crystal	system	method	remark	net Ir atom uptake per ALD cycle at 100 °C [atoms/nm²]	net Ir atom uptake per ALD cycle at 200 °C [atoms/nm²]
Ir growth on Ir(211) by thermal ALD with alternating Ir(CH2CHCHCH2)Cp and O₂ pulses	doses: 10 Pa for 2 s then 100 Pa for 10 s, with 5 s purges	a mean-field microkinetic model on rev-vdW-DF2 (worse than guessing on published processes)	this model missed its lab check; every site acts as a step edge in the model; the precursor already loosens a ligand as it lands; the model has no sink for the precursor's carbon, so any that stays limits growth; crowding rests on a rough rule; no growth of Ir, with solid IrO2 favoured; that may be false, as this functional puts deposition too far uphill	-0.0082	0.0075